Simulation summary

AlGa₂MgCa (100) surface (I-4m2), 6.4 Å thin film by PBEsol -> calculated band gap 0.00 eV
MnSb₂ (001) surface (Pa-3), 12.9 Å thin film by PBEsol+DMFT -> calculated band gap 0.00 eV
MnZrGe (010) surface (Pnma), 3.7 Å thin film by PBEsol+SOC -> calculated band gap 0.00 eV
InNb₄C₂Se (11-20) surface (P-6m2), 6.5 Å thin film by HSEsol -> calculated band gap 0.00 eV
PtCs₂Te₂ (C2/m) by TM -> calculated band gap 1.02 eV
Pd6AuZn2 (Fmmm), (001) surface, 12.0 Å film by r²SCAN+SOC -> calculated band gap 0.00 eV
Mo₃Nb₂Se₁₀ (Cm) by HSE06+D3(BJ) -> calculated band gap 0.00 eV
HgZnSe2 (Pna21), (100) surface, 10.7 Å film by PBEsol -> calculated band gap 0.85 eV
Cr₅Mo₄ (110) surface (I4/mmm), 18.9 Å thin film by HSE06 -> calculated band gap 0.00 eV
tetragonal zircon VBiO₄ (100) surface, 11.0 Å thin film by HISS+SOC -> calculated band gap 4.02 eV
SnInAu₂Ba (I-4m2) by HSEsol -> calculated band gap 0.00 eV
SrCaGa2, (010) film, about 8 Å thick (on the ordered crystal's own axes) by HSE06 -> calculated band gap 0.00 eV
GdCoSi3 (I4mm) by BEEF-vdW -> calculated band gap 0.00 eV
Pd₈Ru (I4/mmm) by r2SCAN -> calculated band gap 0.00 eV
C14 V₂Zr (10-10) surface, 8.9 Å thin film by HSE12s -> calculated band gap 0.00 eV; vs lab value: bulk V2Zr (Fd-3m): band gap = 0 eV (a metal, no gap)
LiKO (001) surface (Cmce), 6.4 Å thin film by HSE06 -> calculated band gap 2.98 eV